{"compound": "potassium barium mercury antimonide KBaHgSb", "space_group": "F4̄3m, cubic", "system": "(110) facet, 11.6 Å film", "method": "PBEsol", "electron affinity [eV]": 2.11}